According to PBE, MgSn5O6 (space group P3m1) has a ΔEf of -1.2 eV per atom. According to PBEsol, BaSrTi2O6 (space group R3m) (+2% biaxial strain in the (0001) plane, other dimensions held) has an electron effective mass of 1.16 mₑ. At the LDA level, MnNi2Cu (space group Cmmm) (+0.5% uniaxial strain along [100]) shows an a-axis length of 5.003 Å, a lattice parameter b of 6.883 Å, a unit-cell parameter c of 2.453 Å, a D_calc of 9.274 g/cm3, a mean nearest-neighbour (NN) spacing of 2.453 Å and a min. Mn–1NN distance of 2.453 Å. At the LDA level, K2Na2OI2 (space group I4/mmm) shows a calculated energy band gap of 1.3 eV. According to AM05, Si3C2Ge (space group P3m1) has a N(E) within ~0.2 eV of EF of 0.251 states/eV per atom. According to r2SCAN, Zn2Cd2SSeTe2 (space group Pmm2) has a ΔEf of -0.7 eV per atom. At the r2SCAN level, NbV4Si3 (space group I4/mcm) (+2.4% biaxial strain in the (001) plane) shows a N(E) within ~0.4 eV of EF of 0.708 states/eV per atom and a mean in-plane normal stress in the tension-positive convention of 9.917 GPa. According to PBEsol, HfTa3N4 (space group P-6m2) has a ΔEf of -1.4 eV per atom. According to PET-OMAD-S (machine-learned potential), YGaAlN3 (space group P21) (+0.8% uniaxial strain along [010]) has an average volume per atom of 13 A^3/atom. At the PBE+D3(BJ) level, SnO2 (space group I4/m) (+1.6% uniaxial strain along [001]) shows a calculated Eg (direct) of 1.783 eV. Experiment gives unstrained SnO2 (P42/mnm) a band gap of 3.6 eV (bulk). At the MACE-MPA-0 (machine-learned potential) level, GaSc2N3 (space group P3m1) shows an average volume per atom of 14 A^3/atom. At the LDA level, YSc3InN5 (space group Cm) shows a direction-averaged hole mass mh (harmonic mean) of 0.617 mₑ.